First-principles data

r2SCAN predicts that Zr₆SiTe₂ in P6̄2m, hexagonal has an unscreened Drude plasma energy of 2.09 eV, a lowest plasmon energy of 17.63 eV, a Q_LSP (−ε′/ε″) at 633 nm of 0.16, a percentage of solar radiation absorbed by an opaque slab of 43 %, a light transmittance τv of a 10 nm layer of 23 % and a spectral extent of optical hyperbolicity of 0.00 eV.
r2SCAN predicts that Ag6Cu6Sb4SeS12 in I-43m has a partial DOS of Ag 4d states at EF per eV and Ag atom of 0.081, a partial DOS of Cu 3d states at EF per eV and Cu atom of 0.99, a partial DOS of Sb 5s states at EF per eV and Sb atom of 0.011, a partial DOS of Sb 5p states at EF per eV and Sb atom of 0.094, a partial DOS of Se 4p states at EF per eV and Se atom of 0.22 and a partial DOS of S 3p states at EF per eV and S atom of 0.54.
r2SCAN gives the Ba-Zn-Ga compound Ba₄Zn₃Ga in Pmm2, orthorhombic a V/N of 34.6 Å³ per atom.
r2SCAN+rVV10 predicts that thallium neptunium selenide (Tl₄NpSe₄) in C2/m, monoclinic has a depth of the other spin channel's band edge below the valence band maximum of 0.26 eV and an onset of opposite-spin states above the bottom of the conduction band of 0.70 eV.